| formula | space group | system | theory | result | measured |
|---|---|---|---|---|---|
| AuLa3 | P63/mmc, No. 194 | - | DFT-PBEsol | lattice constant a 7.143 Å; lattice constant c 5.107 Å; density 9.030 g/cm³; mean distance to the nearest neighbour 3.188 Å | - |
| BiLiO6SnTi | R3, No. 146 | - | DFT-r2SCAN | lattice constant a 5.470 Å; lattice constant c 27.67 Å; density 6.649 g/cm³; mean distance to the nearest neighbour 2.019 Å; shortest distance from Li to its first shell of neighbours 2.137 Å; longest distance from Li to its first shell of neighbours 2.284 Å | - |
| Co4Fe3Mn | Cm, No. 8 | +1.6% biaxial strain in the (001) plane | DFT-PBEsol | lattice constant a 4.925 Å; lattice constant b 8.020 Å; lattice constant c 4.817 Å; density 8.527 g/cm³; mean distance to the nearest neighbour 2.401 Å; shortest distance from Fe to its first shell of neighbours 2.405 Å | - |
| VW3CN3 | P3m1 | - | DFT-PBEsol | lattice constant a 2.842 Å; lattice constant c 11.19 Å; density 13.93 g/cm³; mean distance to the nearest neighbour 2.146 Å | - |
| NaLiFe2O4 | Imma | - | PBE+U | lattice constant a 6.064 Å; lattice constant b 6.162 Å; lattice constant c 8.704 Å | - |
| Mg2Si | Fm-3m, No. 225 | - | DFT-r2SCAN | lattice constant a 6.328 Å; density 2.011 g/cm³; mean distance to the nearest neighbour 2.740 Å | a = 6.351 Å (β, cubic, precipitate phase in Al-Mg-Si alloys), density = 1.98 g/cm³ (300 K) |
| CdO2Zn | P3m1, No. 156 | - | DFT-PBEsol | lattice constant a 3.372 Å; lattice constant c 16.82 Å; density 6.308 g/cm³; mean distance to the nearest neighbour 2.027 Å | - |
| Al2InP3 | P3m1, No. 156 | -1.2% biaxial strain in the (0001) plane | DFT-PBEsol | lattice constant a 3.914 Å; lattice constant c 9.786 Å; density 3.348 g/cm³; mean distance to the nearest neighbour 2.383 Å; shortest distance from Al to its first shell of neighbours 2.349 Å; longest distance from Al to its first shell of neighbours 2.385 Å | - |
| AlCa2O6V | Fm-3m, No. 225 | at 6 GPa | DFT-r2SCAN | lattice constant a 7.384 Å; density 4.191 g/cm³; mean distance to the nearest neighbour 1.998 Å; mean distance from the V site to its 6 nearest neighbours 1.844 Å | - |
| O2Ti | Pnma, No. 62 | +1.5% biaxial strain in the (010) plane | DFT-PBEsol | lattice constant a 6.003 Å; lattice constant b 3.674 Å; lattice constant c 9.165 Å; density 2.624 g/cm³; mean distance to the nearest neighbour 1.830 Å; shortest distance from O to its first shell of neighbours 1.783 Å | unstrained O2Ti (phase not stated): density = 4.2 g/cm³ (300 K) |
| Hf3O8Zr | P-4m2, No. 115 | +1% biaxial strain in the (110) plane | DFT-PBE | lattice constant a 3.608 Å; lattice constant c 10.59 Å; density 9.093 g/cm³; mean distance to the nearest neighbour 2.067 Å; shortest distance from Zr to its first shell of neighbours 2.074 Å; longest distance from Zr to its first shell of neighbours 2.074 Å | - |
| ClCuMgP | Pmm2, No. 25 | - | DFT-PBE | lattice constant a 3.503 Å; lattice constant b 4.264 Å; lattice constant c 6.121 Å; density 2.802 g/cm³; mean distance to the nearest neighbour 2.330 Å; shortest distance from Mg to its first shell of neighbours 2.447 Å | - |